Computed values

conversion of the adsorbates Al(CH3CH(CH2)CH3)3F and RuF4 into the adsorbates Al(CH3CH(CH2)CH3)2F and Ru(CH3CH(CH2)CH3)F4 on RuAl(100) terminated by aluminum / RPBE//rev-vdW-DF2 (remark: the barrier may be too low, as DFT didn't follow the whole path) / E$_{a}$ relative to separately adsorbed reactants 1.25 eV
step in which adsorbed MoF$_{2}$ and adsorbed H react to give adsorbed MoF and adsorbed HF on Mo(321) / optB88-vdW//rev-vdW-DF2 (remark: the same calculation in rev-vdW-DF2 missed its lab check; the path may rise further; only an estimate, as no saddle converged) / E$_{a}$ relative to separately adsorbed reactants 2.09 eV
reaction SiH$_{4}$* + Br* → SiH$_{3}$* + HBr* on Si-terminated TaSi$_{2}$(10$\bar{1}$2) / RPBE//rev-vdW-DF2 (remark: only an estimate, as no saddle converged) / E$_{a}$ relative to separately adsorbed reactants 1.53 eV
HF* formation via H* + PtF* → HF* + Pt* on silicon-terminated PtSi(011) (axis convention b < a < c) / rev-vdW-DF2 (remark: this method missed its lab check) / E$_{a}$ relative to separately adsorbed reactants 1.32 eV